Simulation summary

Within PBEsol, NaZn$_{2}$ (space group P6/mmm, No. 191) (at 8 GPa) is found to have a volume strain ε$_{V}$ of -14.43 %.
CuCdS$_{2}$ (space group P$\bar{4}$m2, No. 115) (at 4 GPa) was studied in PBE, where its volume strain ε$_{V}$ equals -5.342 %.
Within PBEsol, KLaTiO$_{4}$ (space group P4/nmm, No. 129) (at 5 GPa) is found to have a volume strain ε$_{V}$ of -4.204 %.
Within r²SCAN, HfW$_{2}$CN$_{2}$ (space group P3m1, No. 156) (at 3 GPa) is found to have a volume strain ε$_{V}$ of -0.900 %.
Within PBEsol, Ta2CrN3 (space group P-62m) (at 6 GPa) is found to have a volume strain ε$_{V}$ of -1.785 %.
RbAgI$_{2}$ (space group P$\bar{3}$m1, No. 164) (at 3 GPa) was studied in PBEsol, where its volume strain ε$_{V}$ equals -9.541 %.
Within r²SCAN, CuCdInO3 (space group P3m1) (at 5 GPa) is found to have a volume strain ε$_{V}$ of -3.612 %.
Within PBEsol, SnWO$_{5}$ (space group I4mm, No. 107) (at 8 GPa) is found to have a volume strain ε$_{V}$ of -6.896 %.